DFT results

crystal	space group	system	functional	calculated minimum direct energy gap [eV]
BaH2	Pnma	-1.2% uniaxial strain along [100]	HSE06@PBE	4.358
nitratine (NaNO3)	R-3c	at 8 GPa	HSE06@PBE	5.604
Ag2TaNbO6	No. 146	constrained to the Na2TaNbO6 lattice	GGA-PBEsol	1.857
CaCN2	No. 166	-1.2% strain applied along the [11-20] axis	SCAN	4.758